DFT results

[r²SCAN] tetragonal zinc molybdate in I41/a (remark: doubtful: two programs disagree under PBEsol): lattice constant c = 11.76 Å